Computed values

## alpha-Al₂O₃ in R-3c, no. 167, Hf substitutional on Al complexed with interstitial O (Hf_Al–Oᵢ), in its lowest form at each charge
HSE06 hybrid DFT results
remark: not checked against measurements
relaxation volume (charge +2, Fermi level at the valence band top): 20.0 Å³
relaxation volume (charge +2, Fermi level at the conduction band bottom): 36.5 Å³